Simulation summary

Compound  Space group  Theory  Remark  Enthalpy of formation [eV atom⁻¹]
LaLiO6Sn2  I-42m, No. 121  r²SCAN  doubtful: it includes the strain energy of another functional's geometry  -2.3
AlLa5O9  P3m1, No. 156  GGA-PBEsol  -  -3.2
SeTeZn2  P-6m2, No. 187  revPBE  doubtful: it includes the strain energy of another functional's geometry  -0.2
AuCuIn8  C222, No. 21  GGA-PBEsol  -  0.0
Dy4MnAl12  Im-3m  GGA-PBE  -  -0.4
GePd2  Pnma, No. 62  SCAN  doubtful: it includes the strain energy of another functional's geometry  -0.6
C3Ge3Si5Zr  P3m1, No. 156  GGA-PBE  -  0.3
Nb3VO8  Cmmm  r²SCAN  -  -2.9